- UCu2P2 (P-3m1), (11-20) surface, 7.7 Å film: PET-OMat-S (machine-learned potential) specific surface energy 1.17 J m-2